First-principles data

Eu2CrH6 in Fm-3m by r²SCAN → magnetic moment per atom 1.33 Bohr magnetons per atom
Ag4O3 in C2/c by r²SCAN → magnetic moment per atom 0.00 Bohr magnetons per atom
ZrMnGa5 in P4/mmm by r²SCAN → magnetic moment per atom 0.00 Bohr magnetons per atom
Li4SrCu3F12 in Im-3 by r2SCAN+U → magnetic moment per atom 0.15 Bohr magnetons per atom
NaTl2Cr3F12 in C2/m by r2SCAN+U → magnetic moment per atom 0.00 Bohr magnetons per atom
K3Ce2PuSe6 in C2/m by r2SCAN+rVV10 → magnetic moment per atom 0.58 Bohr magnetons per atom
YMn2B2 in I4/mmm by r²SCAN → magnetic moment per atom 0.00 Bohr magnetons per atom
SrScNi10 in Pmmm by r²SCAN → magnetic moment per atom 0.37 Bohr magnetons per atom
CoOBr2 in Immm by r2SCAN+U+rVV10 → magnetic moment per atom 0.00 Bohr magnetons per atom
BeAm2Si2O7 in P-421m by r²SCAN → magnetic moment per atom 1.17 Bohr magnetons per atom
CoPd3Zn4 in P4/mmm by r²SCAN → magnetic moment per atom 0.00 Bohr magnetons per atom
MnPd12Ga3 in P4/mmm by r²SCAN → magnetic moment per atom 0.00 Bohr magnetons per atom
Ba2CaV2Si4O14 in P1 by r2SCAN+U → magnetic moment per atom 0.00 Bohr magnetons per atom
Rh2NiGe in Fmmm by r²SCAN → magnetic moment per atom 0.32 Bohr magnetons per atom; vs expt.: Rh2NiGe (phase not stated): saturation moment per atom = 0.142 μB (5 K)
Na2TlMnI6 in R3 by r2SCAN+U+rVV10 → magnetic moment per atom 0.40 Bohr magnetons per atom
Hg2PdNpO6 in C2/m by r2SCAN+U → magnetic moment per atom 0.00 Bohr magnetons per atom